Computed values

1. WAlS3O (P-1): AM05 (remark: doubtful: the cell and its end members may not have kept one structure) ΔE_mix vs. P21/c WAlO₄ and P21/c WAlS₄ 181.9 meV/atom